Computed values

TiSi in Cmmm, orthorhombic, (100) facet, 3.7 Å thick film | DFT (LDA) | vacuum work function: 3.96 eV